{"compound": "NaAgO", "space_group": "I4/mmm", "method": "LDA", "hole mass (harmonic mean over directions) [m_e]": 2.422}